DFT results

According to transition-state theory on rev-vdW-DF2//r2SCAN+rVV10 (no better than guessing on published processes), the initial uptake of pentakis(dimethylamido)tantalum after the inhibitor bis(dimethylamino)dimethylsilane (100 Pa; a layer with a one-molecule gap in each cell wherever it stays) on clean copper (111) versus OH-terminated amorphous SiO2 (4.1 OH/nm²) (at 10 Pa precursor) (remark: this method missed its lab check on sticking probabilities; first steps on ideal surfaces, not a film's selectivity; one patch of a glass that a learned potential made; the slab has a lower form; this approach missed its lab check on selectivity; uptake on Cu(111) may be too high; uptake on SiO2 may be too high) has a log10 uptake rate on Cu(111) minus log10 uptake rate on SiO2 at 150 °C of 2.0 and a log10 uptake rate on Cu(111) minus log10 uptake rate on SiO2 at 250 °C of 1.6.